The (110) face of CdMgSSe in No. 123 (film thickness 16.3 Å) was studied in HSE06, where its average distance from each atom to its closest neighbor equals 2.658 angstrom, its slab thickness between the outermost nuclei equals 14.23 angstrom and its minimum nearest-neighbour distance equals 2.481 angstrom. Within HSE03, the (110) face of Si₂C in No. 141 (film thickness 8.0 Å) is found to have a workfunction of 5.10 eV. Within HSE06, a sheet of HfS2 is found to have a VBM depth below vacuum of 6.97 eV. Within v2-sregTM, the (001) face of ScYMg in No. 129 (film thickness 13.8 Å) is found to have an average DOS within approximately ±0.2 eV of the Fermi level of 2.077 states/eV per atom. N substituting for O in CaO in P63/mmc (1 in 16) was studied in PBEsol, where its net magnetic moment of the simulation cell (spin only) equals 1 μB and its largest local magnetic moment (spin contribution) equals 0.752 μB. Within PET-OMat-S (machine-learned potential), a Re_W center in Mo₅W₄ in No. 139 (1/12 substitution) is found to have an energy of substitution of 0.15 eV. Within r²SCAN, a neutral Vac_Mg center (next to 3 S and 1 Se) in Cd₂Mg₂S₃Se in No. 8 (32-atom host supercell, chemical potentials taken from the elemental phases) is found to have a formation energy E_f of 5.86 eV. Within HSE06, a neutral Vac_Ag center (next to 2 Ag, 4 Al and 6 Zn) in Al₂Zn₄Ag₃ in No. 12 (36-atom host supercell, chemical potentials taken from the elemental phases) (remark: doubtful: it includes the strain energy of another functional's geometry) is found to have a formation energy E_f of 0.54 eV. Within GAM, the (110) face of IrV₃ in No. 225 (film thickness 10.5 Å) is found to have a workfunction of 4.58 eV. ZnAcPO in No. 129 was studied in r²SCAN, where its effective mass of electrons equals 0.25 m₀. Within PBEsol, TiLiCsF₆ in No. 149 is found to have a static dielectric constant κ of 6.6. Se substituting for As in AgAsS in Pnma (1 in 8) was studied in LDA (remark: doubtful: it includes the strain energy of another functional's geometry), where its energy of substitution equals 0.61 eV. The (100) face of PdTa₃ in No. 65 (film thickness 6.9 Å) was studied in r2SCAN+SOC, where its average DOS within approximately ±0.2 eV of the Fermi level equals 1.094 states/eV per atom. Within HSE06, Ta2NbB4 in P1 is found to have an average DOS within approximately ±0.4 eV of the Fermi level of 0.234 states/eV per atom and an energy of mixing ΔE_mix (reference states: Ta₃B₄ and Nb₃B₄, both in space group Immm) of -5.723 meV/atom. The (001) face of SnIn₈ in No. 139 (film thickness 10.0 Å) was studied in r²SCAN, where its surface formation energy equals 0.32 J m-2. Within HSEsol, Au₄Si in No. 121 is found to have an average DOS within approximately ±0.2 eV of the Fermi level of 0.086 states/eV per atom. The (001) surface of Ba2GeO4 in I4/mmm (12.9 Å film) was studied in HSEsol (remark: doubtful: it includes the strain energy of another functional's geometry), where its surface formation energy equals 0.37 J m-2. Within LDA+U, the (100) face of BiVO₃ in No. 62 (film thickness 8.4 Å) (remark: doubtful: it includes the strain energy of another functional's geometry) is found to have a surface formation energy of 1.42 J m-2. Within HSE06, a neutral Vac_Sr center in Sn₃AlAu₄Sr₂ in No. 115 (30-atom host supercell, chemical potentials taken from the elemental phases) (remark: doubtful: it includes the strain energy of another functional's geometry) is found to have a formation energy E_f of 3.42 eV. Within PBEsol, Zr substituting for Ti in MgTiCu4 in F-43m (1 in 4) is found to have an energy of substitution of -0.53 eV. Within PBEsol, Fe₂YAsP in No. 42 is found to have a cell volume per atom of 14.3 A^3/atom. The (110) face of Ba₄SbS₂ in No. 63 (film thickness 8.9 Å) was studied in HSE06, where its calculated min. direct gap equals 0.303 eV. Within PBEsol, a neutral Vac_N center (site 2 of 7) in Al₄Ga₂InN₇ in No. 160 (42-atom host supercell) is found to have a calculated largest energy gap near the Fermi level of 1.255 eV and a calculated energy of the lowest unoccupied state relative to the highest occupied state of 0.000 eV. The (112̄0) face of PdScSi in No. 187 (film thickness 4.2 Å) was studied in r²SCAN, where its average DOS within approximately ±0.2 eV of the Fermi level equals 0.604 states/eV per atom. Within MACE-MPA-0 (machine-learned potential), V₃N₅ in No. 63 is found to have a cell volume per atom of 10.4 A^3/atom. Within PBEsol, the (010) face of Zr₃S in No. 63 (film thickness 10.0 Å) is found to have a workfunction of 4.06 eV. Within r²SCAN, the (110) face of GaMn₂W in No. 225 (film thickness 8.3 Å) (remark: doubtful) is found to have a surface formation energy of 1.86 J m-2. Co₂B in No. 140 was studied in HSE06, where its calculated energy gap equals 0.00 eV. In experiments on Co2B (I4/mcm), the band gap is 0 eV (a metal, no gap). Zr4WGe3 in I4/mcm was studied in r2SCAN+rVV10, where its E_form equals -0.75 eV/atom. The (100) face of Mo₄Nb in No. 87 (film thickness 10.6 Å) was studied in LDA, where its average DOS within approximately ±0.2 eV of the Fermi level equals 0.950 states/eV per atom. The (10-11) surface of FeRh4Si2 in R-3m (3.5 Å film) was studied in rMS-RPBEl, where its average DOS within approximately ±0.2 eV of the Fermi level equals 0.602 states/eV per atom and its largest local magnetic moment (spin contribution) equals 3.168 μB. A film, in (100) orientation, of RhAs (thickness of about 11 Å, with substitution of the outermost As by Sb) was studied in SOGGA, where its average DOS within approximately ±0.2 eV of the Fermi level equals 0.599 states/eV per atom.